Formula	Space group	System	measured	Functional	Remark	Surface energy [J/m²]
tetragonal CaPt<sub>2</sub>GeSi	P4/nmm	(100)-oriented surface, 8.5 Å thick layer	-	vdW-DF3-opt2	doubtful: it includes the strain energy of another functional's geometry	1.12
hexagonal Sr<sub>6</sub>SiSn<sub>2</sub>	P-62m	(10-10)-oriented surface, 7.5 Å thick layer	-	r2SCAN	-	0.65
tetragonal BaZrN<sub>2</sub>	P4/nmm	(100)-oriented surface, 8.3 Å thick layer	-	PBEsol	-	0.98
trigonal Nb<sub>6</sub>CN<sub>2</sub>	P-31m	(10-10)-oriented surface, 18.4 Å thick layer	-	r2SCAN	-	2.81
orthorhombic CaMg<sub>2</sub>S<sub>3</sub>	Immm	(010)-oriented surface, 5.4 Å thick layer	-	PBEsol	-	0.41
rhombohedral YNi<sub>4</sub>Ga<sub>2</sub>Al	R-3m	(11-20)-oriented surface, 10.0 Å thick layer	-	LDA	doubtful: it includes the strain energy of another functional's geometry	1.88
monoclinic SrCa<sub>4</sub>Au<sub>2</sub>	P2<sub>1</sub>/m	(001)-oriented surface, 8.1 Å thick layer	-	MACE-MPA-0 (machine-learned potential)	-	0.41
monoclinic NaSbS<sub>2</sub>	-	(001)-oriented surface, 11.3 Å thick layer	-	PBEsol	-	0.25
rhombohedral TaNbC<sub>2</sub>	R3m	(11-20)-oriented surface, 4.6 Å thick layer	-	HSE06	doubtful: it includes the strain energy of another functional's geometry	3.66
Mg3Y4Ru2	P2/m	(110) surface, 10.2 Å film	-	PBEsol	-	1.26
monoclinic Ta<sub>2</sub>V<sub>2</sub>C<sub>3</sub>	C2/m	(001)-oriented surface, 10.0 Å thick layer	-	HSE06	doubtful: it includes the strain energy of another functional's geometry	2.41
rhombohedral Ca<sub>4</sub>Ag<sub>2</sub>ZnGa	R-3m	(11-20)-oriented surface, 7.7 Å thick layer	-	HSE06	doubtful: it includes the strain energy of another functional's geometry	0.69
tetragonal LaPtBN	P4/nmm	(100)-oriented surface, 3.8 Å thick layer	-	PET-OMAD-S (machine-learned potential)	-	1.24
Ba2SrCl6	Immm	(100) surface, 10.1 Å film	-	PBEsol	-	0.27
ramsdellite TiO<sub>2</sub>	Pnma	(100)-oriented surface, 4.7 Å thick layer	TiO2 (rutile, P42/mnm): mean surface energy 2.2 J/m² (anhydrous surface)	MS2	doubtful: it includes the strain energy of another functional's geometry	0.71
orthorhombic LaIrIn<sub>2</sub>	Cmcm	(001)-oriented surface, 4.1 Å thick layer	-	r²SCAN+SOC	doubtful: it includes the strain energy of another functional's geometry	1.18
orthorhombic MoNi<sub>5</sub>	Cmmm	(100)-oriented surface, 7.1 Å thick layer	-	HSE06	doubtful: it includes the strain energy of another functional's geometry	2.53
hexagonal Ti<sub>2</sub>RuAl<sub>3</sub>	P6<sub>3</sub>/mmc	(10-10)-oriented surface, 13.2 Å thick layer	-	HSE06	doubtful: it includes the strain energy of another functional's geometry	1.74
trigonal MgBeZnTe<sub>3</sub>	P3m1	(11-20)-oriented surface, 4.2 Å thick layer	-	r2SCAN	-	0.25
tetragonal TaMo	P4mm	(110)-oriented surface, 6.8 Å thick layer	-	r2SCAN	-	3.02
tetragonal Hf<sub>2</sub>Zr<sub>2</sub>NbN<sub>5</sub>	I4mm	(110)-oriented surface, 9.0 Å thick layer	-	r²SCAN+SOC	doubtful: it includes the strain energy of another functional's geometry	1.50
CaPtAl	Pbcm	(010) surface, 15.1 Å film	-	HSE06	doubtful: it includes the strain energy of another functional's geometry	1.32
La2PdAs	Cmcm	(001) surface, 8.7 Å film	-	PBEsol	-	1.17
rhombohedral YNi<sub>2</sub>CuGa<sub>4</sub>	R-3m	(10-10)-oriented surface, 4.7 Å thick layer	-	PBEsol	doubtful: the cells may differ in a second way, such as a distortion that only some of them made, so their differences needn't come from the stated change	1.25
monoclinic Cu<sub>2</sub>RhSe<sub>4</sub>	P2/m	(001)-oriented surface, 5.7 Å thick layer	-	PET-OMat-S (machine-learned potential)	-	0.44
NaAgIn2Te4	I-42m	(100) surface, 9.6 Å film	-	HSE06	-	0.50
orthorhombic Ti<sub>2</sub>TaGe<sub>6</sub>	C222	(001)-oriented surface, 6.7 Å thick layer	-	HISS	doubtful: it includes the strain energy of another functional's geometry	1.90
hexagonal SrNiCuSi	P-6m2	(11-20)-oriented surface, 6.1 Å thick layer	-	r2SCAN	-	1.23
monoclinic SrAsH	P2<sub>1</sub>/m	(110)-oriented surface, 12.6 Å thick layer	-	BEEF-vdW	doubtful: it includes the strain energy of another functional's geometry	0.36
Ba2MgSn6	P-3m1	(10-10) surface, 6.0 Å film	-	HSE06	doubtful: it includes the strain energy of another functional's geometry	0.40
orthorhombic SrAu<sub>2</sub>SnSe<sub>4</sub>	I222	(010)-oriented surface, 7.9 Å thick layer	-	PBEsol	-	0.29
orthorhombic Mg<sub>2</sub>CdSe<sub>2</sub>Te	Cmc2<sub>1</sub>	(100)-oriented surface, 13.0 Å thick layer	-	PBEsol+D3	doubtful: it includes the strain energy of another functional's geometry	0.62